Calculated properties

compound & symmetry & case & method & remark & highest Γ-point phonon frequency [1/cm] \\
\hline
C$_{18}$H$_{8}$N$_{4}$O$_{2}$ & #12 & at p = 1 GPa & MACE-MPA-0+D3(BJ) (machine-learned potential) & doubtful: it relaxed to a cell whose proportions differ from the given one's by over 8%; without LO-TO splitting & 3251 \\
Pb$_{3}$Nb$_{2}$ZrO$_{9}$ & #164 & - & DFT-PBEsol & without LO-TO splitting & 722 \\
Cr$_{7}$Ga$_{3}$ & #12 & - & DFT-PBEsol & doubtful; without LO-TO splitting & 328 \\
Nb$_{2}$CSb MAX phase & - & - & hybrid DFT (HSE06) & without LO-TO splitting & 615 \\
Sr$_{2}$Ir & #140 & - & PET-OMAD-S (machine-learned potential) & without LO-TO splitting & 149 \\
Co$_{2}$Pd$_{3}$Ni$_{2}$ & #160 & - & SevenNet-l3i5 (machine-learned potential) & without LO-TO splitting & 338 \\
ZrNbNi$_{12}$Sb$_{2}$ & #139 & - & DFT-PBEsol & without LO-TO splitting & 255 \\
Ba4SbO6 & R-3c & - & MACE-MPA-0 (machine-learned potential) & without LO-TO splitting & 374 \\